We ran PET-MAD-S 1.6 (machine-learned potential) on a neutral Mo vacancy defect (VMo) in tetragonal intermetallic TiMo2Pt in P42/mmc (32 atoms per supercell, pure elements as reference) and found that its defect formation energy is 2.5 eV. We ran r2SCAN on a neutral Si antisite on the Ir site (SiIr) in rhombohedral IrNiGe2Si2 in R-3m (24 atoms per supercell, pure elements as reference) and found that its defect formation energy is 2.2 eV. When a neutral F vacancy defect (VF) (site 1 of 2) in orthorhombic LiH2AsOF6 in Imma (44 atoms per supercell, pure elements as reference) is calculated with PBEsol, the defect formation energy is 3.9 eV. When a neutral Se vacancy defect (VSe) (site 3 of 5) in rhombohedral MgZn6Se5Te2 in R3m (42 atoms per supercell, pure elements as reference) is calculated with BEEF-vdW (remark: doubtful: it includes the strain energy of another functional's geometry), the defect formation energy is 3.1 eV. We ran HSE06 on a neutral In vacancy defect (VIn) (site 3 of 3) in rhombohedral ordered In0.375Ga0.5Al0.125N in R3m (48 atoms per supercell, pure elements as reference) (remark: doubtful: it includes the strain energy of another functional's geometry) and found that its defect formation energy is 6.2 eV. We ran r2SCAN on a neutral La vacancy defect (VLa) in tetragonal LaFeSi3 (lanthanum iron silicide) in I4mm (25 atoms per supercell, pure elements as reference) and found that its defect formation energy is 4.6 eV. We ran r2SCAN on a neutral Pd antisite on the La site (PdLa) in tetragonal LaPdMnGe2 (lanthanum palladium manganese germanide) in I-4m2 (25 atoms per supercell, pure elements as reference) and found that its defect formation energy is 3.9 eV. We ran HSE06 on a neutral Sr vacancy in SrNi2Ge in P63/mmc (32-atom cell, from the pure elements) (remark: doubtful: it includes the strain energy of another functional's geometry) and found that its defect formation energy is 2.7 eV. We ran GAM on neutral interstitial O (O_i) in monoclinic intermetallic Ca3Mg3In8 in C2/m (28 atoms per supercell, pure elements as reference) (remark: doubtful: it includes the strain energy of another functional's geometry) and found that its defect formation energy is -3.4 eV. We ran MACE-MPA-0 (machine-learned potential) on a neutral Te interstitial (Te_i) in monoclinic Ge7S2SeTe4 in Cm (42 atoms per supercell, pure elements as reference) and found that its defect formation energy is 1.0 eV. When a neutral Ti antisite on the W site (TiW) (site 1 of 3) in orthorhombic intermetallic TiTa6W5 in Immm (24 atoms per supercell, pure elements as reference) is calculated with PBEsol, the defect formation energy is 0.3 eV. When a neutral C interstitial (C_i) in rhombohedral Ti3Nb2Al2C3 (titanium niobium aluminum carbide) in R-3m (40 atoms per supercell, pure elements as reference) is calculated with rMS-RPBEl (remark: doubtful: it includes the strain energy of another functional's geometry), the defect formation energy is 1.4 eV. When a neutral Au vacancy defect (VAu) in tetragonal intermetallic La2Pt3AuAl4 in P-4m2 (40 atoms per supercell, pure elements as reference) is calculated with HSE06 (remark: doubtful: it includes the strain energy of another functional's geometry), the defect formation energy is 1.2 eV. When a neutral Nb vacancy defect (VNb) in tetragonal intermetallic TaNb2W5 in I4/mmm (32 atoms per supercell, pure elements as reference) is calculated with MS0 (remark: doubtful: it includes the strain energy of another functional's geometry), the defect formation energy is 5.4 eV. When a neutral N vacancy in CaLa2SbN in P4/mmm (40-atom cell, from the pure elements) is calculated with rev-vdW-DF2, the defect formation energy is 3.7 eV. When a neutral Mg vacancy defect (VMg) (site 2 of 5) in tetragonal intermetallic CaMg14Hf in P4/mmm (32 atoms per supercell, pure elements as reference) is calculated with PBEsol, the defect formation energy is 0.8 eV.